Calculated properties

Within DFT-PBEsol, the band of the antisymmetric deformation of SiH3 bonded to Si (2 modes per cell) at the reacting site after the step SiH3CH3(g) → SiH3* + CH3* (at the two atoms of one dimer (bare Si and bare Si)) on (001) face of silicon (2×1 structure, rest of the surface covered with H) (2.4 nm² cell) (remark: not checked against measurements; the product may have lower forms) is found to have an out-of-plane IR intensity per cell of 1.5 km/mol.
Within harmonic transition-state theory on r2SCAN+rVV10//rev-vdW-DF2, the reaction Ti(N(CH3)2)2Cl2* → Ti(CH3NCH2)(N(CH3)2)Cl2* + H* on Al-terminated γ-TiAl(110) precovered with 6.6 H per nm² (1.37 nm² cell) (remark: the same calculation in rev-vdW-DF2 missed its lab check on clean surfaces' barriers; the energy of spin polarization is rev-vdW-DF2's; the layer rearranges into a lower form than its reference; the layer has a lower arrangement that the search missed; counts from the reactant's rearranged layer; the top may be too high, as its layer is in a higher form than the reactant's; the slab's lower magnetic state isn't used; may be too fast, as any rise to the separated fragments isn't counted) is found to have a log10 k_fwd (s⁻¹) at 200 °C of -4.6, a log10 k_fwd (s⁻¹) at 300 °C of -1.4 and a log10 k_fwd (s⁻¹) at 400 °C of 0.9.
Within r2SCAN+rVV10, the band of the Al-O stretch of OH bonded to Al (one mode per cell) at the reacting site before the step O-H* + SiMe3(NMe2) → O-SiMe3* + HNMe2 on a-Al₂O₃ terminated by OH at an areal density of 7.2 nm⁻² (1.1 nm² cell) (remark: one small patch, and a learned potential made the glass) is found to have a ⟨d⟩ of the stretching bonds of 1.716 Å and an interatomic force constant along the bond axis, from the Cartesian Hessian of 21.6 eV/Å².
Within RPBE on r2SCAN geometries, vacancy-assisted In migration in C1 Nb1 [Fm3̄m, No. 225] (on Nb's site, paired with a vacancy of Nb) (remark: not checked against measurements; the ideal crystal is unstable in this method; an upper bound; activation energies built on it missed their lab check) is found to have a migration barrier in all three dimensions of 3.51 eV and a highest saddle-point energy for solute jumps, relative to the most stable solute–vacancy pair of 1.36 eV.
Within hybrid DFT (HSE06), the point defect Cu_Hf in hafnon (HfSiO₄) (net spin 2 μB at charge -1 and 1 μB at charge -2) is found to have a transition level ε(-1/-2) measured from the VBM of 1.55 eV and a transition level ε(-1/-2) measured down from the CBM of 5.69 eV.
The band of the C-O stretch of O bonded to C and two Mo (the 3rd highest in wavenumber of 3 such; one mode per cell) at the reacting site after the step Ru(dmbd)(CO)3 → Ru(dmbd)(CO)2* + CO* (dmbd = 2,3-dimethylbutadiene) on uncovered (110) face of molybdenum (1.1 nm² cell) was studied in DFT-PBEsol (remark: such values missed their lab check in r2SCAN+rVV10; the product may have lower forms), where its harmonic normal-mode frequency equals 1097 cm^-1.
rutile TiO₂:B (3 B_Ti + 1 B_i per 12 f.u.) (lowest arrangement found, stress-free, space group P1, the ideal rutile cell's axes a ≤ b, single domain at 0 K and fixed strain) was studied in r2SCAN+rVV10 with PBEsol's Born charges and ε∞ (remark: this method missed its lab check; the rutile cell is partly reconstructed; the rutile cell can't hold a distortion that may lower it; the cell is polar, so this may be a frozen ferroelectric's response; undoped rutile TiO2 comes out much too soft), where its smallest principal static dielectric constant ε_s,min equals 35.7, its intermediate principal static relative permittivity equals 37.5 and its static relative permittivity ε_r (maximum principal value) equals 57.7.
Within r2SCAN on HSE06 geometries, Ti on Al's site next to Y on Al's site in wurtzite AlN [P63mc] (charge 0, spin 1/2, about Cs symmetry, nucleus: Al with 4 N at 1.87 to 1.91 Å, 2.95 Å from the atom with the most spin, mean of 2 alike) is found to have an aluminum-27 nuclear quadrupole coupling eQV_zz/h of -2.70 MHz and a net unpaired spin inside the atomic Voronoi polyhedron of 0.004 electrons.
An ordered monolayer of the thiol C12H23F3S (R-SH → RS* + H*, R = 12,12,12-trifluorododecyl, H* on a surface anion) on clean rutile SnO₂ (110) surface (3.11 molecules per nm², 2 per cell) was studied in rev-vdW-DF2 (remark: not checked against measurements; sensitive to the slab's thickness), where its reaction energy per molecule relative to the uncoated surface and gas-phase molecules (negative = favorable) equals -2.74 eV and its monolayer formation energy per unit area from the uncoated surface and the gas (negative if favourable) equals -8.5 eV/nm².
Within r2SCAN with half a core hole, an O atom (neighbours Ga at 1.90 Å (which has 4 O), Ga at 1.98 Å (4 O), Ga at 2.01 Å (4 O); 1.87 Å from the defect) at an O vacancy (charge +2; the missing O was bonded to 3 Ga; nearest metals Ga at 1.8 Å, Ga at 1.9 Å, Ga at 3.3 Å, Ga at 3.5 Å and Ga at 3.6 Å) in a-InGaO (In:Ga = 1:5) (1 eV broadening, energy scale calibrated to ZnO's measured peak) (remark: not checked against measurements; a learned potential made the glass; includes a lasting rearrangement of the glass) is found to have an O K-edge absorption cross section at the 1st of 4 peaks of 1.92 Mb, a σ_peak (O K-edge, 2nd of 4 peaks) of 0.68 Mb, an oxygen K-edge X-ray absorption cross section at peak 3 of 4 of 0.66 Mb and an O K-edge absorption cross section at the 4th of 4 peaks of 0.72 Mb.
A C atom (in C9H21O3Ti; bonded to H, O and 2 C; one of 3 alike) of the adsorbed product of the step O-H* + Ti(OiPr)4 → O-Ti(OiPr)3* + iPrOH on hydroxylated wurtzite ZnO(10-10), with 3.0 terminal OH, 3.0 bridging OH and 3.0 H2O per nm² (coverage 0.75 per nm²) was studied in PBEsol ΔSCF on r2SCAN+rVV10 geometries (remark: not checked against measurements; the product may have lower forms), where its core-level C 1s binding-energy shift (relative to C bonded to H, O and 2 C in gaseous Ti(OiPr)4) equals -0.69 eV.
Within hybrid DFT (HSE06), the As_Si–Be_Si complex in 4H-SiC (4H polytype, charge 0, spin 1/2, on the hexagonal site of Si and the quasi-cubic site of Si, about C1 symmetry, nucleus: As with 4 C at 1.89 to 1.94 Å, part of the defect, 4.51 Å from the atom with the most spin) (remark: the isotropic part lacks core polarization; in a test radical the isotropic part was over 25% off the all-electron value) is found to have an arsenic-75 hyperfine tensor eigenvalue with the smallest absolute value of -0.89 MHz, a ⁷⁵As principal hyperfine coupling constant of intermediate magnitude of -0.90 MHz and a ⁷⁵As principal hyperfine coupling constant of largest magnitude of 3.05 MHz.
Within r2SCAN+rVV10, the band of the rock of CH3 bonded to O (2 modes per cell) at the reacting site after the step O-H* + SiMe3(OMe) → O-SiMe2(OMe)* + CH4 on a-SiO₂ terminated by OH at an areal density of 4.1 nm⁻² (1.5 nm² cell) (remark: such values missed their lab check in r2SCAN+rVV10; one small patch, and a learned potential made the glass; the product may have lower forms) is found to have a ν̃_harm of the band's lowest-wavenumber component of 1172 cm^-1 and a harmonic frequency ω of the band's highest-frequency mode of 1198 cm^-1.
Within RPBE//r2SCAN+rVV10, the etch step *Ta + *Cl → TaCl(g) (the Ta is an adatom, and takes Cl from the terrace) on Ta(110) with a terrace Cl density of 0.8 per nm² (1.23 nm² cell) (remark: not checked against measurements) is found to have a surface reaction energy before product desorption of 0.27 eV and a ΔE_rxn with the product adsorbed in its lowest-energy form found of 0.46 eV.
Within r2SCAN ΔSCF, a metal with a share of the trapped electrons at interstitial H (charge -1; with two electrons trapped on metals) in amorphous In-Ga oxide (In:Ga = 1:2) (remark: not checked against measurements; a learned potential made the glass; some sites may ionize in a larger cell; some sites aren't minima in HSE06; most sites include a lasting rearrangement of the glass; most sites are probably less stable than at charge +1) is found to have a 1σ spread of the In 3d core-level binding-energy shift over 40 sites where that atom is In of 0.25 eV.
Within ωB97X-D3(BJ), the gas-phase oxidative addition IrCp + CH4 → IrH(CH3)Cp is found to have an entropy of the singlet transition state for step 2 of 2 relative to the separated reactants at 298 K and 1 bar of -149.9 J/(mol K) and a ZPE(TS) − ΣZPE(separated reactants) for step 2 of 2 on the singlet path of -0.7 kJ/mol.
Within hybrid DFT (HSE06), the point defect Ga_Ge in rutile GeO₂ (net spin 1 μB at charge 0 and 0 μB at charge -1) (remark: such values missed their lab check) is found to have an effective mode energy in charge state 0, one-dimensional 0/-1 configuration coordinate of 36 meV, a Franck–Condon shift d_FC in charge state -1, from the geometry of charge state 0 of 1.32 eV, a mean number of phonons emitted (Huang–Rhys factor) on relaxing in charge state -1 from the charge 0 geometry of 26, an effective mode energy in charge state -1, one-dimensional 0/-1 configuration coordinate of 44 meV and a luminescence band width at 0 K for capture of an electron by the defect with charge 0 of 0.64 eV.
Within hybrid DFT (HSE06), H_i defect in amorphous Al-Sn-Zn oxide, cation ratio Al:Sn:Zn = 1:2:4 (Fermi level at the conduction band minimum, against ½H2) (remark: a learned potential made the glass; not checked against measurements) is found to have a standard deviation of the formation energy over sites, charge state +1 of 0.32 eV and a σ(E_form) over sites (q = -1, hydride only at q = -1) of 0.40 eV.
Within rev-vdW-DF2, a bilayer of boron phosphide on WSSe (S-W-Se from the bottom) midway between AbA Ba and AbA Cb stacking (sites lettered from the bottom, anions in capitals, strained to a common lattice) (remark: not checked against measurements) is found to have an electrostatic potential jump from the vacuum below to the vacuum above of 827.0 mV.
Within rev-vdW-DF2, the band of the wag of CH2 bonded to C and Ir (one mode per cell) at the reacting site after the step Pt(MeCp)Me3 → C9H15Pt* + H* (Pt(MeCp)Me3 dissociates at a C-H bond of the ring's methyl) on Ir(111) covered by a quarter monolayer of fcc-hollow O in a (2×2) structure (1.0 nm² cell) (remark: such values missed their lab check in r2SCAN+rVV10; the product may have lower forms) is found to have a harmonic normal-mode frequency of 1091 cm^-1.
Within r2SCAN+rVV10, layered hexagonal AlN co-doped with 8.33 cat% Mg and 8.33 cat% Hf, held flat (clamped to the wurtzite phase's (0001) plane at +3% biaxial strain, one quasi-random Al40Mg4Hf4N48 cell) (remark: not checked against measurements) is found to have an energy above the wurtzite film of 132.4 meV per formula unit.
wurtzite Zn₀.₆₇Mg₀.₃₃O:Si with 4.17% cation-site substitution and 4.17% of cation sites vacant for charge compensation (stress-free, one quasi-random Zn28Mg16Si2O48 cell) was studied in DFT-PBEsol (remark: the same calculation in r2SCAN+rVV10 missed its lab check), where its electronic dielectric constant in the basal plane equals 3.91 and its ε_∞,∥ equals 3.98.
An O atom (bonded to 3 In and 1 Zn; 3.71 Å from the defect) at an O vacancy (charge +2; the missing O was bonded to 1 In and 2 Zn; nearest metals Zn at 2.0 Å, Zn at 2.1 Å, In at 2.3 Å, Zn at 3.2 Å and In at 3.6 Å) in amorphous In-Zn oxide (In:Zn = 5:1) was studied in LAK on r2SCAN geometries (remark: such values missed their lab check; a learned potential made the glass), where its C_Q(¹⁷O) equals -2.31 MHz.
Within r2SCAN+rVV10 with HSE06 band edges, Nb on Al's site in GaAlSb2 [P-4m2] (an ordered alloy, in the growth that favours it most, with chemical potentials relative to the elements of -0.81 eV for Nb and -0.37 eV for Al) (remark: not checked against measurements) is found to have a ΔE_f(q = +1) with the Fermi energy at the VBM of 2.50 eV, a ΔE_f(q = 0) with the Fermi energy at the VBM of 2.60 eV, a ΔE_f(q = -2) with the Fermi energy at the VBM of 5.75 eV, a ΔE_f(q = -3) with the Fermi energy at the VBM of 6.88 eV and a defect formation energy at mid-gap of 2.60 eV.